Q: What does r²SCAN+U give for WTiCrO₆ in P4₂nm (remark: without LO-TO splitting)?
A: The highest zone-center phonon is 822 cm-1.